First-principles data

## Li2InAl (Pmma), (201) surface
r²SCAN results
E_vac − EF: 3.51 eV

## (217) tetragonal Ta₂Nb₂Re₃ surface (I4/mmm)
PBEsol results
E_vac − EF: 4.10 eV

## (116) tetragonal Pd₃Ag₂Au₃ surface (I-4m2)
r²SCAN results
E_vac − EF: 4.90 eV

## Sn4As (R-3m), (01-15) surface
r²SCAN results
E_vac − EF: 4.18 eV

## HfZrCu (C2/m), (101) surface
r²SCAN results
E_vac − EF: 4.00 eV

## CrB (Cmcm), (010) surface, no spin
PBEsol results
E_vac − EF: 4.30 eV
measured: CrB (Cmcm): work function = 3.03 eV (298 K)

## Fe8NiPd3 (P4/mmm), (113) surface
r²SCAN results
E_vac − EF: 4.67 eV

## ScHf2N3 (Immm), (001) surface
PBEsol results
E_vac − EF: 2.12 eV

## (20-25) rhombohedral Gd₂Ir₃Zn surface (R-3m)
r²SCAN results
E_vac − EF: 3.59 eV

## TiNbRu2 (P4/mmm), (113) surface
PBEsol results
E_vac − EF: 3.80 eV

## (010) orthorhombic NdHf₃S₆ surface (Cmcm)
r²SCAN+rVV10 results
E_vac − EF: 4.24 eV

## (01-12) rhombohedral Ti₂V₅C₄N₃ surface (R-3m)
r²SCAN results
E_vac − EF: 4.03 eV

## (01-18) rhombohedral Sc₄Zr₅ surface (R-3m)
r²SCAN results
E_vac − EF: 3.59 eV

## (100) tetragonal Ti₂Ni₂Sn surface (P4₂/mnm), non-spin-polarized
r²SCAN results
E_vac − EF: 3.85 eV

## YbGa2N2 (P63/mmc), (10-10) surface
r²SCAN results
E_vac − EF: 3.26 eV

## Cu3Zn (Pm-3m), (221) surface
r²SCAN results
E_vac − EF: 4.57 eV

## CaScO2 (Fd-3m), (100) surface
r²SCAN results
E_vac − EF: 3.09 eV

## (10-11) hexagonal TiMoN₂ surface (P6₃/mmc)
r²SCAN results
E_vac − EF: 2.90 eV

## (102) monoclinic FeCoSi₂ surface (P2₁)
r²SCAN results
E_vac − EF: 4.63 eV

## LiHf3B8 (P6/mmm), (0001) surface
r²SCAN results
E_vac − EF: 2.76 eV

## (001) tetragonal Hf₂NiPdGe₂ surface (P-4m2), non-spin-polarized
r²SCAN results
E_vac − EF: 3.60 eV

## (211) cubic CsSbCl₃ surface (Pm-3m)
r²SCAN+rVV10 results
E_vac − EF: 4.15 eV

## Sc4Zr2Si3B3Se3 (P-62m), (10-10) surface
r²SCAN results
E_vac − EF: 3.83 eV

## (110) tetragonal CdAl₃Sb₄ surface (I-42m)
r²SCAN results
E_vac − EF: 4.05 eV